Calculations on the conversion of H3PO4 and SiCl(OSiH3)3 to SiCl(OSiH3)2(OP(O)(OH)2) and SiH3(OH) in aqueous medium (1 M undissociated species in pure water, implicit solvent only) with DLPNO-CCSD(T)/CBS//B3LYP-D4 plus ωB97M-V/SMD solvation (remark: checked against only a few measurements) yield a reaction free energy at 25 °C of 22.6 kJ mol⁻¹.
With ωB97M-V/C-PCM//B3LYP-D4, we obtain for the transformation of H2O plus Si(SiH3)3(SiH2OH) into SiH2(OH)2 plus SiH(SiH3)3 under aqueous conditions (1 M undissociated species in pure water, implicit solvent only) (remark: checked against only a few measurements) a reaction free energy at 25 °C of -108.3 kJ mol⁻¹.